Calculated properties

According to PBEsol ΔSCF on r²SCAN+rVV10 geometries, a surface O atom (bonded to H and Hf, and to Hf of the adsorbate; donating an H bond to O; 0.9 Å below the adsorbate-free surface's top heavy atom) beside the adsorbed product of the step O-H* + O-Hf(NEtMe)3* → (O)2Hf(NEtMe)2* + HNEtMe (earlier: Hf(NEtMe)4 binds at O-H and loses NEtMe as HNEtMe) on amorphous HfO2 with 6.7 OH per nm² (coverage 0.84 per nm²) (remark: its lab check passed, but had no case like this; one small patch, and a learned potential made the glass; the product may have lower forms) has a binding energy E_b of the oxygen 1s level with respect to the vacuum level of the surface without adsorbates (calibrated to one measured line) of 536.21 eV and an O 1s CLS relative to the substrate component of 1.70 eV.